Simulation summary

Compound, Space group, Case, Theory, Remark, Calculated band gap [eV], experiment
tellurium, R-3, -, GGA-PBEsol, doubtful: the gap is so narrow that the bands may be crossed or inverted, 0.1, Te (P3121): band gap 0.33 eV (0 K)
MgLa2SnO6, R-3, +2.4% uniaxial strain along [0001], HSE, -, 5.9, -